First-principles data

compound  symmetry  case  method  nearest-neighbour La–C distance, charge state +2 [Å]  displacement of La from the lattice site in charge state +2 [Å]  nearest-neighbour La–C distance, charge state +1 [Å]  displacement of La from the lattice site in charge state +1 [Å]  nearest-neighbour La–C distance, charge state 0 [Å]  displacement of La from the lattice site in charge state 0 [Å]
cubic C  #227  La_C defect  r²SCAN  1.92  0.30  1.88  0.34  1.93  0.23